Simulation summary

Within r2SCAN+rVV10, Hg3In2Se5I2 in P1 is found to have a formation energy of -0.45 eV/atom. Within r2SCAN+rVV10, lutetium(III) chloride (LuCl₃) in #225 is found to have a formation energy of -1.96 eV/atom. In experiments on LuCl3 (C2/m), the formation enthalpy is -226 kcal/mol (298 K, critical evaluation of experiments). LiTa₂S₄ in #164 was studied in r2SCAN meta-GGA, where its formation energy equals -1.35 eV/atom. Within r2SCAN meta-GGA, KCu₂TaS₄ in #40 is found to have a formation energy of -1.01 eV/atom. Within r2SCAN meta-GGA, CaNi₂Zn₃ in #191 is found to have a formation energy of -0.29 eV/atom. VNiSb in #216 was studied in r2SCAN meta-GGA, where its formation energy equals -0.22 eV/atom. Within r2SCAN+U, Pr₂CoGaO₆ in #148 is found to have a formation energy of -2.74 eV/atom. YAgHg in #187 was studied in r2SCAN+rVV10, where its formation energy equals -0.43 eV/atom. Within r2SCAN meta-GGA, CrSeCl in #59 is found to have a formation energy of -1.14 eV/atom. BaSiN2 in C2/c was studied in r2SCAN meta-GGA, where its formation energy equals -1.23 eV/atom. thorium nitride fluoride (ThNF) in #166 was studied in r2SCAN+D4, where its formation energy equals -3.18 eV/atom. CsNb3S6 in P-62m was studied in r2SCAN meta-GGA, where its formation energy equals -1.42 eV/atom.